Formula; Space group; Case; Theory; Remark; top zone-centre optical mode [cm⁻¹]
CV2; P-3m1; -1.2% uniaxial strain parallel to [11-20]; HISS; without LO-TO splitting; 732
Sc2Te3; R-3c; -; PBEsol; without LO-TO splitting; 267
ordered Cd0.25Mg0.75O; Cmmm; -; LDA; without LO-TO splitting; 588
Tl2BaSn2Te4; C2/m; +1.5% uniaxial strain along [010]; PBEsol; without LO-TO splitting; 144